First-principles data

1. monoclinic Co1 I4 Na1 Rb1 in P21/m, No. 11: r2SCAN+U+rVV10 distance between the nearest cobalt and iodine atoms 2.59 Å, distance between the nearest sodium and iodine atoms 3.13 Å, distance between the nearest rubidium and iodine atoms 3.55 Å
2. monoclinic Np1 Rb3 Sc2 Te6 in C2/m, No. 12: r2SCAN+rVV10 distance between the nearest scandium and tellurium atoms 2.97 Å, distance between the nearest neptunium and tellurium atoms 3.14 Å, distance between the nearest rubidium and tellurium atoms 3.53 Å
3. ZnIn2Ga6 in P2/m: r2SCAN distance between the nearest zinc and gallium atoms 2.66 Å, first-neighbor distance r(Ga–Ga) 2.70 Å, distance between the nearest indium and gallium atoms 2.87 Å
4. rhombohedral La3 Pa1 Rb3 S8 in R-3m, No. 166: r2SCAN+rVV10 distance between the nearest protactinium and sulfur atoms 2.75 Å, distance between the nearest lanthanum and sulfur atoms 2.89 Å, distance between the nearest rubidium and sulfur atoms 3.37 Å
5. orthorhombic Au1 O1 Ti2 in Cmcm, No. 63: r2SCAN distance between the nearest titanium and oxygen atoms 2.11 Å, distance between the nearest titanium and gold atoms 2.68 Å
6. monoclinic Cu3 In2 O16 P4 in P21/c, No. 14: r2SCAN+U distance between the nearest phosphorus and oxygen atoms 1.51 Å, distance between the nearest copper and oxygen atoms 1.88 Å, distance between the nearest indium and oxygen atoms 2.08 Å
7. Sr3ScIn12 in P4/mmm: r2SCAN first-neighbor distance r(In–In) 3.18 Å, distance between the nearest scandium and indium atoms 3.18 Å, distance between the nearest strontium and indium atoms 3.36 Å
8. monoclinic BaAt2·2H2O in C2/c, No. 15: r2SCAN distance between the nearest oxygen and hydrogen atoms 0.98 Å, distance between the nearest hydrogen and astatine atoms 2.74 Å, distance between the nearest barium and oxygen atoms 2.87 Å
9. rhombohedral Hf1 Na2 O6 Te1 in R-3, No. 148: r2SCAN distance between the nearest tellurium and oxygen atoms 1.91 Å, distance between the nearest hafnium and oxygen atoms 2.06 Å, distance between the nearest sodium and oxygen atoms 2.36 Å
10. cubic Ag3 Cd4 F12 Rb1 in Im-3, No. 204: r2SCAN distance between the nearest cadmium and fluorine atoms 2.22 Å, distance between the nearest silver and fluorine atoms 2.38 Å, distance between the nearest rubidium and fluorine atoms 3.00 Å
11. rhombohedral TlS (thallium monosulfide) in R-3m, No. 166: r2SCAN+rVV10 distance between the nearest thallium and sulfur atoms 2.74 Å
12. tetragonal Ag1 Cu3 in P4/mmm, No. 123: r2SCAN first-neighbor distance r(Cu–Cu) 2.48 Å, first-neighbor distance r(Ag–Ag) 2.72 Å
13. cubic Au2 Mg1 Mn1 in Fm-3m, No. 225: r2SCAN distance between the nearest magnesium and gold atoms 2.80 Å, distance between the nearest manganese and gold atoms 2.80 Å
14. monoclinic Cl6 Ga2 Li1 Sc1 in P21/c, No. 14: r2SCAN distance between the nearest scandium and chlorine atoms 2.49 Å, distance between the nearest lithium and chlorine atoms 2.57 Å, distance between the nearest gallium and chlorine atoms 2.97 Å
15. monoclinic Ac1 Cl6 Na1 Rb2 in P21/c, No. 14: r2SCAN+rVV10 distance between the nearest sodium and chlorine atoms 2.75 Å, distance between the nearest actinium and chlorine atoms 2.86 Å, distance between the nearest rubidium and chlorine atoms 3.27 Å
16. cubic Ga1 Sb1 Ta6 in Pm-3, No. 200: r2SCAN first-neighbor distance r(Ta–Ta) 2.60 Å, distance between the nearest tantalum and gallium atoms 2.92 Å, distance between the nearest tantalum and antimony atoms 2.92 Å